barium vanadium oxide Ba2V3O9 [P21] by HSE06 -> calculated gap between the highest occupied and lowest unoccupied levels 2.888 eV, highest spin moment of any atom 0.781 μB
CuAs3O8 [C2/m], Hg substituting for Cu, 1 in 4 by PBEsol -> calculated gap between the highest occupied and lowest unoccupied levels 0.000 eV
InGa2AsSb2 [Pm] by PBEsol+D3(BJ) -> calculated gap between the highest occupied and lowest unoccupied levels 0.000 eV
tantalum aluminum carbide Ta3Al2C [P4132], substitutional Zn on the Al site, 1 in 8 by PBEsol -> calculated gap between the highest occupied and lowest unoccupied levels 0.000 eV
rubidium nickel chloride Rb2NiCl5 [I4mm], substitutional Sr on the Rb site, 1 in 8 by PBEsol -> calculated gap between the highest occupied and lowest unoccupied levels 0.000 eV
tetragonal LaVO4 [I41/amd], substitutional Ca on the La site, 1 in 6 by DD-r2SCANH -> calculated gap between the highest occupied and lowest unoccupied levels 0.000 eV, total spin moment m_s of the cell 1 μB, highest spin moment of any atom 0.162 μB
Al1 As1 In1 Sb1 [R3m], neutral vacant As site (next to 3 Al and 1 In), 32-atom cell by r2SCAN -> calculated gap between the highest occupied and lowest unoccupied levels 0.000 eV
wolframite-type NiMoO4 [P2/c], Ta substituting for Ni, 1 in 4 by PBEsol (remark: not the ground state) -> calculated gap between the highest occupied and lowest unoccupied levels 0.000 eV
magnesium zinc antimonide Mg2ZnSb2 [P3m1], substitutional Ga on the Zn site, 1 in 9 by r2SCAN -> calculated gap between the highest occupied and lowest unoccupied levels 0.000 eV
barium copper fluoride Ba2CuF6 [Cmce], neutral vacant Cu site, 36-atom cell by DSH -> calculated gap between the highest occupied and lowest unoccupied levels 4.548 eV, total spin moment m_s of the cell 3 μB, highest spin moment of any atom 1.523 μB
β-MoSi2 [P6222], substitutional Na on the Si site, 1 in 18 by r2SCAN+SOC -> calculated gap between the highest occupied and lowest unoccupied levels 0.000 eV
lanthanum molybdenum oxide La2MoO6 [P21/c], substitutional Cr on the Mo site, 1 in 4 by PBEsol0 -> calculated gap between the highest occupied and lowest unoccupied levels 3.147 eV
Cd3Zn3S4Te2 [P3m1], Sb substituting for Te (site 2 of 2), 1 in 8 by HSE06 -> calculated gap between the highest occupied and lowest unoccupied levels 0.000 eV
In3As2Sb [Cmc21], Pb substituting for In (site 3 of 3), 4.17% Pb by r2SCAN -> calculated gap between the highest occupied and lowest unoccupied levels 0.000 eV
Mo1 S1 Se2 Te1 W1 [P3m1], substitutional As on the Se site (site 2 of 4), 1 in 12 by AK13 -> calculated gap between the highest occupied and lowest unoccupied levels 0.000 eV
Cs2GeCl5Br [I4mm], I substituting for Br, 1 in 4 by HSE06 -> calculated gap between the highest occupied and lowest unoccupied levels 2.648 eV